Within DFT (LDA), NbRuIrMo [Pmmm] (on the lattice of NbRuIrCo) is found to have a near-Fermi-level density of states (DOS, window half-width ≈ 0.2 eV) of 0.890 states/eV per atom and an average Fermi velocity of 6.106 10⁵ m/s.
Mg2TiRh4In [P4/mmm] was studied in rVV10 (remark: doubtful: the average over energy may be far from the value at the Fermi level itself, and can even change the other way), where its near-Fermi-level density of states (DOS, window half-width ≈ 0.2 eV) equals 0.256 states/eV per atom.
Rh₅Ni [P4/mmm] (-1% uniaxial strain along [001]) was studied in DFT (r2SCAN), where its near-Fermi-level density of states (DOS, window half-width ≈ 0.2 eV) equals 1.319 states/eV per atom, its total energy per atom referenced to zero strain equals 0.964 meV per atom and its uniaxial tensile stress (negative in compression) equals -2.578 GPa.
Within hybrid DFT (HSE06), InSnSb [P6₃mc] (remark: doubtful) is found to have a near-Fermi-level density of states (DOS, window half-width ≈ 0.2 eV) of 0.348 states/eV per atom.
Within DFT (LDA), Mn₂FeZn [P4/mmm] is found to have a near-Fermi-level density of states (DOS, window half-width ≈ 0.2 eV) of 0.972 states/eV per atom, an average Fermi velocity of 1.676 10⁵ m/s, a degree of spin polarisation around E_F of 35.92 % and a maximum site-projected spin moment of 2.594 μB.
RuIrNiAl₃ [P3m1] was studied in DFT (LDA), where its near-Fermi-level density of states (DOS, window half-width ≈ 0.2 eV) equals 0.438 states/eV per atom.
NbFe₂ [I4/mmm] was studied in PBEsol+SOC, where its near-Fermi-level density of states (DOS, window half-width ≈ 0.2 eV) equals 0.648 states/eV per atom, its maximum site-projected spin moment equals 1.986 μB and its highest atom-resolved orbital moment m_L in absolute value equals 0.047 μB.
PtNi3S6 [R3] was studied in hybrid DFT (HSE06), where its near-Fermi-level density of states (DOS, window half-width ≈ 0.2 eV) equals 0.442 states/eV per atom.
CrRh3 [Pm-3m] was studied in rVV10, where its near-Fermi-level density of states (DOS, window half-width ≈ 0.2 eV) equals 1.010 states/eV per atom, its average Fermi velocity equals 4.564 10⁵ m/s, its degree of spin polarisation around E_F equals 36.99 % and its maximum site-projected spin moment equals 1.880 μB.
Within r2SCAN-L, Nb2AlN [P63/mmc] is found to have a near-Fermi-level density of states (DOS, window half-width ≈ 0.2 eV) of 0.282 states/eV per atom.
ZrNiSb [P63mc] (on the lattice of TiNiSb) was studied in DFT-PBEsol, where its near-Fermi-level density of states (DOS, window half-width ≈ 0.2 eV) equals 0.482 states/eV per atom, its polarization-averaged intraband plasma energy equals 2.522 eV, its Drude plasma frequency for light polarized in the basal plane equals 1.471 eV, its Drude plasma energy ħω_p along the c axis equals 3.841 eV, its (ρλ)_avg over directions equals 24.03 10⁻¹⁶ Ω m² and its basal-plane resistivity scaling figure of merit (ρ_0λ) equals 73.57 10⁻¹⁶ Ω m².
Within HSEsol, WMoNi2 [Pm] is found to have a near-Fermi-level density of states (DOS, window half-width ≈ 0.2 eV) of 0.664 states/eV per atom.
Within rVV10, Ta₃Se₂ [I4/mmm] is found to have a near-Fermi-level density of states (DOS, window half-width ≈ 0.2 eV) of 0.485 states/eV per atom, a G_H of 36.19 GPa, a Young's modulus E in the Hill approximation of 93.22 GPa, a stiffness matrix element C11 of 252.4 GPa, a stiffness matrix element C12 of 91.29 GPa and a stiffness matrix element C13 of 22.95 GPa.
Within WC, Ag₂In [Cmcm] is found to have a near-Fermi-level density of states (DOS, window half-width ≈ 0.2 eV) of 0.274 states/eV per atom.
Cd₂GaAl [C2/m] was studied in PBEsol+D3, where its near-Fermi-level density of states (DOS, window half-width ≈ 0.2 eV) equals 0.343 states/eV per atom and its average Fermi velocity equals 12.50 10⁵ m/s.
Within hybrid DFT (HSE06), BaNi₂Cd [R3̄m] is found to have a near-Fermi-level density of states (DOS, window half-width ≈ 0.2 eV) of 0.420 states/eV per atom and an average Fermi velocity of 6.805 10⁵ m/s.
Within MVS, TiPt₄Al [Cmmm] (+3% biaxial strain in the (001) plane, other dimensions held) is found to have a near-Fermi-level density of states (DOS, window half-width ≈ 0.2 eV) of 0.448 states/eV per atom.
Within hybrid DFT (HSE06), Mg₄RhPd₂Au [R3̄m] (+1% uniaxial strain along [0001]) is found to have a near-Fermi-level density of states (DOS, window half-width ≈ 0.2 eV) of 0.369 states/eV per atom, a total energy per atom referenced to zero strain of 0.798 meV per atom and a uniaxial tensile stress (negative in compression) of 1.609 GPa.
Within DFT (r2SCAN), LiZrIrNi [F4̄3m] is found to have a near-Fermi-level density of states (DOS, window half-width ≈ 0.2 eV) of 0.322 states/eV per atom and an average Fermi velocity of 3.424 10⁵ m/s.
Within hybrid DFT (HSE06), K₅InO₂S [P4/mmm] is found to have a near-Fermi-level density of states (DOS, window half-width ≈ 0.2 eV) of 0.190 states/eV per atom, a G_H of 12.82 GPa, a Young's modulus E in the Hill approximation of 31.69 GPa, a stiffness matrix element C11 of 37.79 GPa, a stiffness matrix element C12 of 5.51 GPa and a stiffness matrix element C13 of 12.35 GPa.
Within TPSS, Ag₂SnSe₃ [Imm2] is found to have a near-Fermi-level density of states (DOS, window half-width ≈ 0.2 eV) of 0.082 states/eV per atom.
Ru₃AlNi₂ [P3m1] was studied in HISS, where its near-Fermi-level density of states (DOS, window half-width ≈ 0.2 eV) equals 0.421 states/eV per atom.
Within HSE03, HgSn [Pm3̄m] is found to have a near-Fermi-level density of states (DOS, window half-width ≈ 0.2 eV) of 0.388 states/eV per atom and an average Fermi velocity of 14.31 10⁵ m/s.
Within LDA (VWN), TiS2 [R3m] is found to have a near-Fermi-level density of states (DOS, window half-width ≈ 0.2 eV) of 0.682 states/eV per atom and an average Fermi velocity of 1.518 10⁵ m/s.